Calculated properties

SrMgZn (P4/nmm), (101) facet, 7.9 Å thin film by DFT-HSE06 -> computed band gap 0.00 eV